Relaxed structures from a DFT study of the ligand transfer F* + Si(CH3)3(OCH3) → OCH3* + SiF(CH3)3, which hands OCH3 to a top Al atom (originally bonded to 3 O and 3 F) on fluorinated α-Al2O3(0001), with 15.3 F per nm²

They can include metastable forms and reference structures, such as a clean host or a free molecule. Learned potentials proposed many of the starting structures, and made any amorphous part.

A slab (Al42C4F42H12O43Si), relaxed in r2SCAN+rVV10 with the first 28 atoms held:
144
Lattice="12.5758 0 0 -6.2879 10.891 0 0 0 25" pbc="T T F"
F 10.91 0.639 6
F 1.387 1.123 6.001
F 3.873 1.349 6.001
F 6.419 2.195 6.001
F 9.472 2.679 6
F -0.618 2.905 6
F 1.928 3.751 6
F 4.981 4.235 6
F 7.466 4.461 6
F -2.563 5.307 6
F 0.489 5.791 6
F 2.975 6.017 6
F 5.521 6.863 6
F -4.002 7.347 6
F -1.516 7.573 6
F 1.03 8.419 6.001
F 4.082 8.903 6
F 6.568 9.129 6
F -3.462 9.975 6
F -0.409 10.459 6
F 2.077 10.684 6
Al 5.391 1.038 6.824
Al 0.899 2.593 6.824
Al 8.984 4.149 6.824
Al 4.492 5.705 6.824
Al 0.001 7.261 6.824
Al -4.491 8.817 6.824
Al 3.594 10.373 6.824
Al 2.695 0.518 7.153
Al 10.781 2.074 7.153
Al 6.289 3.63 7.152
Al 1.797 5.186 7.152
Al -2.694 6.743 7.152
Al 5.39 8.299 7.153
Al 0.899 9.854 7.152
O 4.281 0.076 8.066
O 6.779 0.556 8.066
O 9.605 0.924 8.066
O -0.212 1.632 8.068
O 2.287 2.112 8.066
O 5.114 2.479 8.066
O 7.873 3.188 8.066
O 10.371 3.668 8.065
O 0.622 4.036 8.066
O 3.382 4.743 8.066
O 5.88 5.223 8.065
O 8.706 5.592 8.065
O -1.11 6.3 8.065
O 1.389 6.779 8.066
O 4.215 7.147 8.065
O 6.974 7.856 8.066
O -3.103 8.335 8.065
O -0.276 8.703 8.065
O 2.483 9.411 8.065
O 4.982 9.892 8.068
O -4.768 10.259 8.067
Al 0.001 0 8.891
Al 8.086 1.556 8.881
Al 3.594 3.11 8.882
Al -0.898 4.668 8.88
Al 7.186 6.225 8.879
Al 2.696 7.779 8.879
Al -1.796 9.335 8.88
Al 5.391 1.036 9.424
Al 0.898 2.592 9.425
Al 8.982 4.149 9.423
Al 4.491 5.703 9.425
Al 0.001 7.26 9.425
Al -4.491 8.818 9.426
Al 3.595 10.372 9.426
O 8.362 0.112 10.242
O 11.188 0.48 10.245
O 1.111 0.962 10.244
O 3.871 1.669 10.24
O 6.697 2.037 10.243
O 9.196 2.516 10.239
O -0.622 3.227 10.239
O 2.205 3.594 10.243
O 4.705 4.072 10.243
O 7.463 4.779 10.242
O -2.287 5.151 10.24
O 0.214 5.629 10.242
O 2.971 6.334 10.242
O 5.798 6.705 10.239
O 8.299 7.184 10.241
O -1.519 7.892 10.241
O 1.307 8.261 10.241
O 3.806 8.737 10.239
O 6.566 9.448 10.245
O -3.181 9.817 10.239
O -0.682 10.296 10.241
Al 2.696 0.52 11.16
Al 10.781 2.074 11.154
Al 6.288 3.629 11.163
Al 1.796 5.185 11.163
Al -2.694 6.743 11.16
Al 5.39 8.298 11.157
Al 0.899 9.852 11.161
Al 0.002 0.001 11.5
Al 8.084 1.556 11.475
Al 3.592 3.111 11.477
Al -0.899 4.668 11.475
Al 7.187 6.221 11.472
Al 2.696 7.776 11.474
Al -1.795 9.337 11.474
F 7.061 0.399 12.313
F 9.6 1.245 12.31
F -0.486 1.481 12.304
F 2.566 1.955 12.309
F 5.108 2.798 12.312
F 7.599 3.023 12.311
F -1.934 3.516 12.304
F 0.614 4.354 12.311
F 3.107 4.579 12.312
F 6.159 5.068 12.311
F 8.7 5.912 12.311
F -1.385 6.136 12.31
F 1.667 6.623 12.311
F 4.21 7.463 12.31
F 6.701 7.689 12.307
F -2.825 8.182 12.311
F -0.281 9.022 12.31
F 2.209 9.245 12.307
F 5.249 9.729 12.305
F -4.758 10.567 12.298
F -2.277 10.805 12.309
H 3.379 10.433 14.241
H -4.75 9.279 14.437
H 11.025 2.315 14.517
H 6.229 8.602 14.795
O -6.156 10.674 14.943
C 6.955 9.369 15.087
C 3.589 10.236 15.292
H 3.703 9.155 15.411
C 11.232 2.092 15.563
Si 11.402 0.264 15.848
H -0.43 2.619 15.845
H 2.712 10.536 15.872
H 7.271 9.179 16.119
H 10.411 2.5 16.159
C 5.432 10.797 17.655
H 5.496 9.725 17.857
H 0.072 0.369 17.998
H 10.905 0.302 18.267

A slab (Al42C4F42H12O43Si), relaxed in r2SCAN+rVV10 with the first 28 atoms held:
144
Lattice="12.5758 0 0 -6.2879 10.891 0 0 0 25" pbc="T T F"
F 10.91 0.639 6
F 1.387 1.123 6.001
F 3.873 1.349 6.001
F 6.419 2.195 6.001
F 9.472 2.679 6
F -0.618 2.905 6
F 1.928 3.751 6
F 4.981 4.235 6
F 7.466 4.461 6
F -2.563 5.307 6
F 0.489 5.791 6
F 2.975 6.017 6
F 5.521 6.863 6
F -4.002 7.347 6
F -1.516 7.573 6
F 1.03 8.419 6.001
F 4.082 8.903 6
F 6.568 9.129 6
F -3.462 9.975 6
F -0.409 10.459 6
F 2.077 10.684 6
Al 5.391 1.038 6.824
Al 0.899 2.593 6.824
Al 8.984 4.149 6.824
Al 4.492 5.705 6.824
Al 0.001 7.261 6.824
Al -4.491 8.817 6.824
Al 3.594 10.373 6.824
Al 2.695 0.518 7.153
Al 10.781 2.074 7.153
Al 6.289 3.63 7.152
Al 1.798 5.186 7.152
Al -2.694 6.742 7.152
Al 5.39 8.299 7.153
Al 0.899 9.854 7.152
O 4.28 0.076 8.065
O 6.778 0.556 8.066
O 9.605 0.924 8.066
O -0.212 1.632 8.067
O 2.287 2.112 8.066
O 5.114 2.48 8.066
O 7.873 3.188 8.066
O 10.371 3.668 8.065
O 0.622 4.036 8.065
O 3.382 4.743 8.066
O 5.88 5.223 8.066
O 8.706 5.592 8.066
O -1.11 6.3 8.066
O 1.388 6.78 8.066
O 4.215 7.147 8.066
O 6.974 7.856 8.066
O -3.103 8.335 8.065
O -0.277 8.703 8.066
O 2.483 9.411 8.065
O 4.982 9.892 8.068
O -4.768 10.259 8.067
Al 0.001 0 8.892
Al 8.086 1.556 8.88
Al 3.594 3.111 8.88
Al -0.897 4.668 8.879
Al 7.186 6.224 8.879
Al 2.696 7.78 8.88
Al -1.796 9.335 8.879
Al 5.392 1.037 9.425
Al 0.898 2.592 9.425
Al 8.983 4.15 9.424
Al 4.491 5.705 9.425
Al 0.001 7.261 9.425
Al -4.492 8.818 9.426
Al 3.595 10.372 9.426
O 8.362 0.112 10.242
O 11.189 0.481 10.245
O 1.111 0.962 10.244
O 3.871 1.669 10.239
O 6.697 2.038 10.242
O 9.196 2.518 10.239
O -0.623 3.228 10.238
O 2.205 3.594 10.242
O 4.705 4.073 10.243
O 7.463 4.78 10.242
O -2.287 5.152 10.241
O 0.214 5.629 10.242
O 2.971 6.334 10.241
O 5.799 6.705 10.241
O 8.298 7.185 10.242
O -1.519 7.892 10.243
O 1.307 8.261 10.242
O 3.805 8.738 10.239
O 6.566 9.448 10.244
O -3.18 9.817 10.238
O -0.682 10.296 10.242
Al 2.696 0.518 11.154
Al 10.78 2.075 11.155
Al 6.289 3.629 11.163
Al 1.797 5.186 11.162
Al -2.695 6.744 11.162
Al 5.388 8.299 11.16
Al 0.9 9.853 11.163
Al 12.574 -0.001 11.503
Al 8.086 1.555 11.476
Al 3.594 3.111 11.476
Al -0.9 4.67 11.472
Al 7.186 6.222 11.473
Al 2.696 7.778 11.476
Al -1.795 9.336 11.474
F 7.058 0.4 12.312
F 9.602 1.243 12.307
F -0.481 1.487 12.304
F 2.567 1.953 12.307
F 5.108 2.798 12.311
F 7.6 3.024 12.311
F -1.931 3.516 12.306
F 0.613 4.354 12.31
F 3.104 4.577 12.313
F 6.159 5.068 12.311
F 8.7 5.913 12.312
F -1.385 6.137 12.311
F 1.666 6.623 12.311
F 4.21 7.459 12.307
F 6.7 7.689 12.311
F -2.825 8.183 12.312
F -0.282 9.022 12.312
F 2.209 9.246 12.311
F 5.248 9.727 12.303
F -4.758 10.568 12.296
F -2.279 10.805 12.309
H 1.124 2.788 14.33
H 7.365 9.008 14.396
H 10.7 2.175 14.49
O -6.163 10.746 14.895
H -4.131 10.274 15.001
C -5.119 9.814 15.124
C 1.254 2.47 15.365
C 10.825 1.857 15.524
H 2.265 2.067 15.466
H 10.075 1.091 15.733
Si -0.038 1.21 15.84
H 1.192 3.359 15.999
H -5.183 9.384 16.129
H 10.615 2.717 16.164
C 0.164 0.749 17.64
H 1.168 0.381 17.864
H 5.738 10.867 17.936
H -0.01 1.621 18.275

A slab (Al42C4F42H12O43Si), relaxed in r2SCAN+rVV10 with the first 28 atoms held:
144
Lattice="12.5758 0 0 -6.2879 10.891 0 0 0 25" pbc="T T F"
F 10.91 0.639 6
F 1.387 1.123 6.001
F 3.873 1.349 6.001
F 6.419 2.195 6.001
F 9.472 2.679 6
F -0.618 2.905 6
F 1.928 3.751 6
F 4.981 4.235 6
F 7.466 4.461 6
F -2.563 5.307 6
F 0.489 5.791 6
F 2.975 6.017 6
F 5.521 6.863 6
F -4.002 7.347 6
F -1.516 7.573 6
F 1.03 8.419 6.001
F 4.082 8.903 6
F 6.568 9.129 6
F -3.462 9.975 6
F -0.409 10.459 6
F 2.077 10.684 6
Al 5.391 1.038 6.824
Al 0.899 2.593 6.824
Al 8.984 4.149 6.824
Al 4.492 5.705 6.824
Al 0.001 7.261 6.824
Al -4.491 8.817 6.824
Al 3.594 10.373 6.824
Al 2.695 0.519 7.154
Al 10.781 2.074 7.153
Al 6.288 3.63 7.152
Al 1.797 5.186 7.152
Al -2.694 6.742 7.152
Al 5.391 8.299 7.153
Al 0.899 9.854 7.152
O 4.28 0.076 8.066
O 6.778 0.556 8.065
O 9.605 0.924 8.065
O -0.211 1.631 8.067
O 2.287 2.112 8.066
O 5.113 2.48 8.066
O 7.872 3.188 8.065
O 10.371 3.668 8.065
O 0.623 4.036 8.065
O 3.382 4.743 8.066
O 5.88 5.223 8.066
O 8.706 5.592 8.066
O -1.11 6.299 8.066
O 1.388 6.78 8.065
O 4.215 7.147 8.065
O 6.974 7.856 8.066
O -3.103 8.335 8.065
O -0.276 8.703 8.066
O 2.483 9.412 8.065
O 4.982 9.892 8.067
O -4.768 10.259 8.068
Al 0.001 0 8.892
Al 8.085 1.556 8.878
Al 3.593 3.111 8.882
Al -0.897 4.667 8.88
Al 7.187 6.224 8.879
Al 2.696 7.78 8.879
Al -1.796 9.335 8.88
Al 5.39 1.038 9.425
Al 0.899 2.591 9.427
Al 8.983 4.15 9.424
Al 4.491 5.704 9.425
Al 0.001 7.26 9.425
Al -4.491 8.819 9.426
Al 3.595 10.373 9.425
O 8.362 0.112 10.241
O 11.188 0.481 10.244
O 1.111 0.961 10.246
O 3.87 1.669 10.242
O 6.696 2.039 10.242
O 9.196 2.518 10.239
O -0.622 3.227 10.239
O 2.205 3.593 10.243
O 4.705 4.073 10.243
O 7.463 4.78 10.242
O -2.286 5.15 10.241
O 0.214 5.629 10.242
O 2.971 6.335 10.241
O 5.799 6.705 10.24
O 8.299 7.185 10.241
O -1.518 7.892 10.241
O 1.307 8.262 10.242
O 3.804 8.737 10.237
O 6.566 9.448 10.244
O -3.181 9.818 10.24
O -0.682 10.297 10.242
Al 2.694 0.518 11.164
Al 10.781 2.075 11.156
Al 6.288 3.631 11.163
Al 1.797 5.185 11.163
Al -2.693 6.742 11.159
Al 5.389 8.298 11.153
Al 0.9 9.854 11.161
Al 12.575 -0.001 11.502
Al 8.084 1.557 11.472
Al 3.593 3.111 11.478
Al -0.898 4.668 11.475
Al 7.187 6.224 11.473
Al 2.695 7.777 11.473
Al -1.793 9.336 11.475
F 7.06 0.4 12.312
F 9.598 1.244 12.306
F -0.486 1.482 12.303
F 2.568 1.955 12.313
F 5.109 2.8 12.312
F 7.6 3.024 12.311
F -1.93 3.514 12.309
F 0.616 4.354 12.311
F 3.109 4.581 12.312
F 6.159 5.071 12.312
F 8.701 5.913 12.312
F -1.384 6.136 12.31
F 1.667 6.624 12.311
F 4.21 7.459 12.304
F 6.7 7.693 12.308
F -2.822 8.179 12.307
F -0.279 9.021 12.31
F 2.213 9.247 12.311
F 5.239 9.726 12.297
F -4.764 10.569 12.305
F -2.278 10.803 12.311
H -4.316 8.782 14.239
H 10.909 1.423 14.649
H 5.376 7.755 14.62
H 3.943 10.676 14.59
O 5.992 10.82 14.908
C 10.965 0.427 15.088
C -4.298 9.234 15.23
H -3.722 10.16 15.166
C 5.455 8.076 15.66
Si 6.559 9.572 15.844
H -3.769 8.553 15.901
H 4.444 8.275 16.026
H 10.699 0.505 16.148
H 5.846 7.235 16.239
C 6.585 10.096 17.638
H 0.896 0.108 17.776
H 5.585 10.294 18.029
H 7.022 9.309 18.258

A slab (Al42CF41H3O43), relaxed in r2SCAN+rVV10 with the first 28 atoms held:
130
Lattice="12.5758 0 0 -6.2879 10.891 0 0 0 25" pbc="T T F"
F 10.91 0.639 6
F 1.387 1.123 6.001
F 3.873 1.349 6.001
F 6.419 2.195 6.001
F 9.472 2.679 6
F -0.618 2.905 6
F 1.928 3.751 6
F 4.981 4.235 6
F 7.466 4.461 6
F -2.563 5.307 6
F 0.489 5.791 6
F 2.975 6.017 6
F 5.521 6.863 6
F -4.002 7.347 6
F -1.516 7.573 6
F 1.03 8.419 6.001
F 4.082 8.903 6
F 6.568 9.129 6
F -3.462 9.975 6
F -0.409 10.459 6
F 2.077 10.684 6
Al 5.391 1.038 6.824
Al 0.899 2.593 6.824
Al 8.984 4.149 6.824
Al 4.492 5.705 6.824
Al 0.001 7.261 6.824
Al -4.491 8.817 6.824
Al 3.594 10.373 6.824
Al 6.292 3.628 7.148
Al 1.795 5.19 7.146
Al -2.694 6.738 7.145
Al 0.902 9.859 7.148
Al 2.67 0.511 7.161
Al 10.796 2.059 7.166
Al 5.395 8.325 7.16
O 9.577 0.933 8.041
O 2.309 2.138 8.039
O 6.981 7.821 8.043
O 4.272 0.081 8.083
O 6.767 0.559 8.07
O -0.2 1.643 8.087
O 5.111 2.479 8.077
O 7.867 3.191 8.07
O 10.372 3.666 8.073
O 0.63 4.053 8.07
O 3.38 4.755 8.073
O 5.876 5.21 8.065
O 8.714 5.581 8.064
O -1.103 6.3 8.07
O 1.396 6.782 8.075
O 4.217 7.146 8.072
O -3.095 8.317 8.055
O -0.273 8.703 8.068
O 2.469 9.415 8.06
O 4.977 9.902 8.081
O -4.768 10.248 8.089
Al 8.082 1.559 8.877
Al 3.589 3.119 8.856
Al -0.897 4.665 8.877
Al 7.196 6.199 8.864
Al 2.701 7.801 8.869
Al -1.8 9.321 8.861
Al -0.007 0.013 9.134
Al 5.387 1.042 9.429
Al 0.901 2.6 9.399
Al 8.993 4.138 9.43
Al 4.488 5.698 9.407
Al 0.012 7.264 9.429
Al -4.522 8.79 9.386
Al 3.606 10.413 9.403
O 8.347 0.12 10.235
O 11.127 0.506 10.219
O 1.181 1.037 10.197
O 9.195 2.517 10.25
O 4.71 4.07 10.242
O -2.28 5.152 10.244
O 5.803 6.673 10.223
O 8.305 7.166 10.232
O 3.815 8.765 10.219
O 6.582 9.39 10.207
O -3.184 9.756 10.213
O -0.695 10.302 10.249
O 3.843 1.668 10.288
O 6.685 2.043 10.254
O -0.603 3.232 10.255
O 2.211 3.617 10.257
O 7.471 4.775 10.251
O 0.227 5.643 10.267
O 3.007 6.357 10.277
O -1.505 7.89 10.252
O 1.316 8.27 10.255
Al 2.629 0.417 10.961
Al 5.451 8.298 10.97
Al 10.833 2 11.129
Al 6.298 3.631 11.166
Al 1.805 5.22 11.17
Al -2.69 6.743 11.155
Al 0.898 9.875 11.155
Al 3.597 3.141 11.44
Al 8.115 1.564 11.474
Al -0.906 4.656 11.471
Al 7.192 6.24 11.471
Al 2.733 7.83 11.472
Al -1.792 9.342 11.467
F -2.358 10.841 12.245
F 7.068 0.421 12.316
F 9.631 1.235 12.321
F 5.069 2.809 12.33
F 7.588 3.019 12.327
F -1.925 3.492 12.296
F 0.621 4.368 12.338
F 3.113 4.581 12.328
F 6.158 5.085 12.313
F 8.693 5.938 12.328
F -1.391 6.124 12.32
F 1.742 6.655 12.344
F 4.299 7.751 12.319
F 6.685 7.756 12.258
F -2.818 8.193 12.314
F -0.29 9.061 12.331
F 2.207 9.282 12.314
F -4.747 10.705 12.43
F -0.412 1.608 12.457
F 2.422 2.086 12.47
Al 1.038 1.243 13.241
O 0.988 1.375 14.88
H 2.792 1 15.845
C 1.78 1.365 16.043
H 1.848 2.374 16.453
H 1.318 0.717 16.789

A slab (Al42C4F42H12O43Si), relaxed in r2SCAN+rVV10 with the first 28 atoms held:
144
Lattice="12.5758 0 0 -6.2879 10.891 0 0 0 25" pbc="T T F"
F 10.91 0.639 6
F 1.387 1.123 6.001
F 3.873 1.349 6.001
F 6.419 2.195 6.001
F 9.472 2.679 6
F -0.618 2.905 6
F 1.928 3.751 6
F 4.981 4.235 6
F 7.466 4.461 6
F -2.563 5.307 6
F 0.489 5.791 6
F 2.975 6.017 6
F 5.521 6.863 6
F -4.002 7.347 6
F -1.516 7.573 6
F 1.03 8.419 6.001
F 4.082 8.903 6
F 6.568 9.129 6
F -3.462 9.975 6
F -0.409 10.459 6
F 2.077 10.684 6
Al 5.391 1.038 6.824
Al 0.899 2.593 6.824
Al 8.984 4.149 6.824
Al 4.492 5.705 6.824
Al 0.001 7.261 6.824
Al -4.491 8.817 6.824
Al 3.594 10.373 6.824
Al 2.696 0.518 7.154
Al 10.781 2.074 7.152
Al 6.288 3.631 7.152
Al 1.797 5.185 7.152
Al -2.694 6.744 7.152
Al 5.391 8.299 7.152
Al 0.898 9.854 7.152
O 4.281 0.077 8.067
O 6.778 0.557 8.065
O 9.604 0.925 8.065
O -0.211 1.631 8.068
O 2.286 2.111 8.067
O 5.113 2.48 8.067
O 7.872 3.189 8.066
O 10.371 3.668 8.066
O 0.623 4.034 8.066
O 3.382 4.742 8.066
O 5.881 5.224 8.066
O 8.707 5.592 8.066
O -1.109 6.299 8.065
O 1.389 6.778 8.065
O 4.215 7.147 8.064
O 6.975 7.856 8.064
O -3.102 8.335 8.066
O -0.276 8.702 8.065
O 2.482 9.412 8.064
O 4.98 9.893 8.065
O -4.766 10.259 8.068
Al 8.084 1.556 8.877
Al 3.592 3.108 8.881
Al -0.897 4.666 8.88
Al 7.188 6.228 8.878
Al 2.696 7.78 8.875
Al -1.796 9.336 8.884
Al -6.286 10.89 8.888
Al 5.384 1.037 9.428
Al 0.9 2.586 9.429
Al 8.983 4.151 9.423
Al 4.492 5.704 9.422
Al 0.001 7.259 9.423
Al -4.487 8.825 9.432
Al 3.596 10.374 9.422
O 8.363 0.114 10.239
O 11.185 0.485 10.243
O 1.112 0.957 10.249
O 3.866 1.669 10.25
O 6.695 2.038 10.243
O 9.194 2.518 10.24
O -0.622 3.224 10.244
O 2.204 3.594 10.245
O 4.708 4.075 10.241
O 7.465 4.782 10.243
O -2.286 5.151 10.241
O 0.215 5.628 10.242
O 2.971 6.333 10.239
O 5.799 6.706 10.24
O 8.299 7.187 10.242
O -1.515 7.89 10.243
O 1.311 8.259 10.236
O 3.805 8.737 10.233
O 6.556 9.446 10.231
O -3.171 9.818 10.244
O -0.676 10.295 10.237
Al 0.904 9.851 11.147
Al 2.686 0.508 11.202
Al 10.775 2.075 11.16
Al 6.292 3.635 11.159
Al 1.797 5.186 11.16
Al -2.691 6.744 11.16
Al 5.388 8.301 11.152
Al 0 -0.001 11.489
Al 8.082 1.557 11.469
Al 3.599 3.117 11.471
Al -0.899 4.667 11.474
Al 7.188 6.229 11.473
Al 2.697 7.776 11.467
Al -1.786 9.335 11.482
F 7.06 0.397 12.312
F 9.59 1.245 12.314
F -0.511 1.475 12.32
F 2.59 1.982 12.34
F 5.115 2.809 12.312
F 7.597 3.022 12.314
F -1.934 3.518 12.309
F 0.616 4.356 12.314
F 3.112 4.587 12.309
F 6.163 5.073 12.312
F 8.7 5.916 12.313
F -1.384 6.134 12.312
F 1.667 6.627 12.31
F 4.21 7.46 12.305
F 6.696 7.697 12.312
F -2.822 8.181 12.308
F -0.26 9.013 12.298
F 2.22 9.25 12.3
F 5.221 9.734 12.298
F -2.228 10.822 12.308
O -4.778 10.563 12.363
C -4.663 10.415 13.787
H -3.852 9.729 14.014
H 1.822 0.496 14.242
H 5.53 1.21 14.229
H -5.6 10.013 14.172
H 1.348 9.859 14.56
F -1.69 9.269 14.776
C 5.252 1.054 15.272
H 4.209 1.361 15.388
C 0.976 9.631 15.559
H 1.075 8.555 15.717
Si -0.784 10.175 15.767
H 5.864 1.723 15.883
H 1.625 10.135 16.28
C -1.405 9.846 17.487
H -2.46 10.11 17.585
H -1.296 8.792 17.754
H -0.847 10.434 18.219

A slab (Al42C4F42H12O43Si), relaxed in r2SCAN+rVV10 with the first 28 atoms held:
144
Lattice="12.5758 0 0 -6.2879 10.891 0 0 0 25" pbc="T T F"
F 10.91 0.639 6
F 1.387 1.123 6.001
F 3.873 1.349 6.001
F 6.419 2.195 6.001
F 9.472 2.679 6
F -0.618 2.905 6
F 1.928 3.751 6
F 4.981 4.235 6
F 7.466 4.461 6
F -2.563 5.307 6
F 0.489 5.791 6
F 2.975 6.017 6
F 5.521 6.863 6
F -4.002 7.347 6
F -1.516 7.573 6
F 1.03 8.419 6.001
F 4.082 8.903 6
F 6.568 9.129 6
F -3.462 9.975 6
F -0.409 10.459 6
F 2.077 10.684 6
Al 5.391 1.038 6.824
Al 0.899 2.593 6.824
Al 8.984 4.149 6.824
Al 4.492 5.705 6.824
Al 0.001 7.261 6.824
Al -4.491 8.817 6.824
Al 3.594 10.373 6.824
Al 2.696 0.518 7.154
Al 10.781 2.074 7.153
Al 6.288 3.631 7.152
Al 1.797 5.185 7.152
Al -2.694 6.744 7.153
Al 5.392 8.299 7.152
Al 0.898 9.854 7.152
O 4.281 0.078 8.066
O 6.778 0.557 8.064
O 9.604 0.925 8.065
O -0.211 1.631 8.068
O 2.286 2.111 8.067
O 5.113 2.48 8.067
O 7.872 3.189 8.066
O 10.371 3.668 8.066
O 0.623 4.035 8.066
O 3.382 4.743 8.066
O 5.881 5.224 8.066
O 8.707 5.592 8.066
O -1.109 6.298 8.066
O 1.389 6.779 8.064
O 4.215 7.147 8.064
O 6.975 7.856 8.063
O -3.102 8.335 8.066
O -0.277 8.703 8.066
O 2.482 9.412 8.064
O 4.98 9.893 8.064
O -4.766 10.259 8.068
Al 8.084 1.556 8.876
Al 3.592 3.109 8.881
Al -0.896 4.666 8.879
Al 7.188 6.228 8.878
Al 2.696 7.78 8.875
Al -1.797 9.337 8.885
Al -6.286 10.889 8.888
Al 5.383 1.038 9.429
Al 0.9 2.586 9.43
Al 8.984 4.151 9.424
Al 4.493 5.705 9.423
Al 0.001 7.26 9.423
Al -4.487 8.825 9.432
Al 3.596 10.374 9.422
O 8.362 0.115 10.238
O 11.185 0.485 10.242
O 1.113 0.957 10.249
O 6.695 2.039 10.243
O 9.194 2.519 10.241
O -0.621 3.225 10.243
O 2.205 3.594 10.244
O 4.708 4.075 10.242
O 7.465 4.782 10.242
O -2.286 5.152 10.241
O 0.215 5.629 10.242
O 2.972 6.334 10.239
O 5.799 6.707 10.24
O 8.298 7.187 10.242
O -1.514 7.89 10.243
O 1.311 8.259 10.235
O 3.805 8.737 10.233
O 6.556 9.447 10.231
O -3.17 9.818 10.243
O -0.676 10.296 10.238
O 3.866 1.669 10.25
Al 0.905 9.852 11.147
Al 2.687 0.507 11.203
Al 10.776 2.076 11.16
Al 6.292 3.636 11.159
Al 1.797 5.186 11.16
Al -2.692 6.745 11.16
Al 5.388 8.302 11.152
Al 0 0 11.488
Al 8.083 1.558 11.469
Al 3.6 3.117 11.471
Al -0.899 4.669 11.474
Al 7.187 6.23 11.472
Al 2.698 7.776 11.467
Al -1.785 9.335 11.483
F 7.061 0.398 12.313
F 9.59 1.246 12.314
F -0.511 1.476 12.319
F 2.589 1.982 12.34
F 5.115 2.809 12.314
F 7.598 3.023 12.313
F -1.934 3.519 12.309
F 0.616 4.357 12.314
F 3.112 4.588 12.308
F 6.163 5.074 12.312
F 8.699 5.916 12.313
F -1.384 6.136 12.312
F 1.668 6.628 12.31
F 4.21 7.461 12.305
F 6.696 7.698 12.312
F -2.826 8.181 12.304
F -0.258 9.013 12.297
F 2.221 9.252 12.299
F 5.22 9.735 12.298
F -2.229 10.821 12.31
O -4.778 10.563 12.362
C -4.66 10.405 13.785
H -3.902 9.658 14.002
H 1.904 0.467 14.238
H -5.621 10.076 14.18
H 5.555 1.141 14.307
H 1.359 9.802 14.57
F -1.719 9.209 14.727
C 5.281 0.949 15.345
H 4.247 1.27 15.484
C 0.954 9.469 15.526
H 1.011 8.378 15.553
Si -0.793 10.044 15.76
H 5.911 1.578 15.979
H 1.601 9.857 16.317
C -1.431 9.642 17.459
H -2.479 9.928 17.564
H -1.353 8.573 17.666
H -0.864 10.172 18.227

A slab (Al42CF41H3O43), relaxed in r2SCAN+rVV10 with the first 28 atoms held:
130
Lattice="12.5758 0 0 -6.2879 10.891 0 0 0 25" pbc="T T F"
F 10.91 0.639 6
F 1.387 1.123 6.001
F 3.873 1.349 6.001
F 6.419 2.195 6.001
F 9.472 2.679 6
F -0.618 2.905 6
F 1.928 3.751 6
F 4.981 4.235 6
F 7.466 4.461 6
F -2.563 5.307 6
F 0.489 5.791 6
F 2.975 6.017 6
F 5.521 6.863 6
F -4.002 7.347 6
F -1.516 7.573 6
F 1.03 8.419 6.001
F 4.082 8.903 6
F 6.568 9.129 6
F -3.462 9.975 6
F -0.409 10.459 6
F 2.077 10.684 6
Al 5.391 1.038 6.824
Al 0.899 2.593 6.824
Al 8.984 4.149 6.824
Al 4.492 5.705 6.824
Al 0.001 7.261 6.824
Al -4.491 8.817 6.824
Al 3.594 10.373 6.824
Al 2.695 0.519 7.154
Al 10.781 2.074 7.153
Al 6.288 3.63 7.153
Al 1.797 5.185 7.153
Al -2.694 6.743 7.152
Al 5.391 8.299 7.152
Al 0.899 9.855 7.152
O 4.281 0.078 8.065
O 6.778 0.557 8.065
O 9.604 0.925 8.065
O -0.211 1.631 8.068
O 2.286 2.111 8.067
O 5.112 2.48 8.067
O 7.872 3.189 8.066
O 10.371 3.668 8.066
O 0.623 4.035 8.066
O 3.382 4.743 8.066
O 5.881 5.224 8.066
O 8.707 5.592 8.066
O -1.109 6.299 8.065
O 1.389 6.779 8.065
O 4.215 7.147 8.065
O 6.975 7.856 8.064
O -3.102 8.335 8.065
O -0.276 8.702 8.064
O 2.482 9.412 8.064
O 4.98 9.893 8.065
O -4.767 10.259 8.067
Al 8.084 1.556 8.879
Al 3.592 3.109 8.882
Al -0.896 4.666 8.879
Al 7.187 6.227 8.878
Al 2.696 7.78 8.877
Al -1.796 9.336 8.876
Al -6.287 10.889 8.888
Al 5.385 1.038 9.428
Al 0.9 2.586 9.43
Al 8.983 4.15 9.424
Al 4.492 5.705 9.423
Al 0.002 7.259 9.423
Al -4.488 8.825 9.431
Al 3.595 10.374 9.424
O 8.362 0.114 10.24
O 11.185 0.484 10.242
O 1.113 0.956 10.249
O 6.696 2.04 10.243
O 9.194 2.518 10.24
O -0.622 3.224 10.243
O 2.206 3.593 10.244
O 4.709 4.075 10.241
O 7.466 4.784 10.243
O -2.286 5.151 10.241
O 0.215 5.628 10.242
O 2.971 6.334 10.239
O 5.8 6.707 10.24
O 8.3 7.19 10.244
O -1.517 7.889 10.24
O 1.308 8.26 10.24
O 3.803 8.738 10.235
O 6.556 9.446 10.232
O -3.172 9.819 10.241
O -0.675 10.294 10.235
O 3.867 1.667 10.251
Al 2.686 0.509 11.202
Al 10.774 2.075 11.16
Al 6.292 3.635 11.162
Al 1.798 5.185 11.16
Al -2.691 6.744 11.159
Al 5.387 8.301 11.152
Al 0.904 9.853 11.158
Al -0.001 0 11.489
Al 8.081 1.557 11.473
Al 3.602 3.116 11.472
Al -0.898 4.667 11.474
Al 7.187 6.23 11.473
Al 2.695 7.777 11.471
Al -1.785 9.338 11.463
F 7.057 0.399 12.31
F 9.591 1.246 12.313
F -0.51 1.476 12.318
F 2.59 1.98 12.338
F 5.116 2.808 12.314
F 7.601 3.027 12.311
F -1.934 3.519 12.308
F 0.616 4.354 12.312
F 3.112 4.587 12.308
F 6.163 5.074 12.312
F 8.701 5.923 12.315
F -1.384 6.135 12.311
F 1.666 6.624 12.31
F 4.21 7.46 12.305
F 6.696 7.698 12.312
F -2.811 8.187 12.315
F -0.274 9.016 12.305
F 2.214 9.246 12.309
F 5.221 9.735 12.299
F -2.231 10.812 12.313
O -4.777 10.561 12.364
C -4.658 10.416 13.786
H -3.858 9.714 14.009
H 1.844 0.491 14.242
H -5.596 10.022 14.178
